Relaxed structures from a DFT study of gaseous Se(NEtMe)2; name: bis(ethylmethylamido)selenium

They can include metastable forms and fragments. An ion may have rearranged or come apart. Learned potentials proposed many of the starting structures.

The neutral form of Se(NEtMe)2 (6 C, 16 H, 2 N and 1 Se atoms, singlet), relaxed in ωB97X-D3(BJ):
25
pbc="F F F"
Se 0.719 -0.733 -1.332
C -3.265 0.151 -1.151
C -1.967 -0.378 -0.546
N -0.779 0.272 -1.096
C -0.611 1.663 -0.708
H -3.249 0.047 -2.247
H -4.125 -0.415 -0.76
H -3.432 1.212 -0.91
H -1.88 -1.455 -0.753
H -1.999 -0.264 0.557
H -0.568 1.796 0.392
H 0.317 2.057 -1.143
H -1.446 2.274 -1.088
C 3.073 0.76 0.318
C 2.035 -0.04 1.089
N 1.415 -1.114 0.312
C 0.636 -2.022 1.14
H 3.576 1.47 0.992
H 3.832 0.09 -0.115
H 2.621 1.331 -0.505
H 1.266 0.638 1.515
H 2.525 -0.524 1.952
H 0.204 -2.816 0.515
H 1.291 -2.489 1.895
H -0.189 -1.513 1.678

The cation of Se(NEtMe)2 (6 C, 16 H, 2 N and 1 Se atoms, charge +1, doublet), relaxed in ωB97X-D3(BJ):
25
pbc="F F F"
Se 0.143 -1.517 -0.286
C -2.186 0.66 -2.222
C -2.267 -0.478 -1.209
N -1.246 -0.37 -0.162
C -1.268 0.752 0.757
H -1.198 0.685 -2.708
H -2.947 0.507 -3
H -2.379 1.637 -1.754
H -2.135 -1.453 -1.704
H -3.247 -0.498 -0.704
H -2.31 0.95 1.047
H -0.678 0.515 1.65
H -0.853 1.655 0.279
C 2.25 0.694 -0.74
C 2.124 0.25 0.707
N 1.302 -0.959 0.898
C 1.289 -1.528 2.249
H 2.94 1.548 -0.795
H 2.656 -0.109 -1.374
H 1.288 1.023 -1.164
H 1.717 1.067 1.33
H 3.12 0.007 1.111
H 0.723 -2.469 2.261
H 2.324 -1.74 2.558
H 0.84 -0.831 2.977

The anion of Se(NEtMe)2 (6 C, 16 H, 2 N and 1 Se atoms, charge -1, doublet), relaxed in ωB97X-D3(BJ):
25
pbc="F F F"
Se -0.518 -0.127 -2.236
C -3.409 0.741 -0.684
C -2.205 0.102 0.02
N -0.886 0.478 -0.46
C -0.6 1.885 -0.293
H -3.342 0.549 -1.767
H -4.354 0.317 -0.301
H -3.442 1.832 -0.529
H -2.28 -0.994 -0.073
H -2.253 0.34 1.105
H -0.795 2.188 0.757
H 0.464 2.067 -0.515
H -1.185 2.555 -0.962
C 3.65 -0.052 0.463
C 2.196 -0.503 0.381
N 2.039 -1.883 0.755
C 0.666 -2.295 0.656
H 3.749 1.005 0.165
H 4.044 -0.163 1.488
H 4.281 -0.658 -0.207
H 1.781 -0.356 -0.641
H 1.544 0.131 1.017
H 0.556 -3.35 0.956
H 0.008 -1.659 1.282
H 0.29 -2.148 -0.379
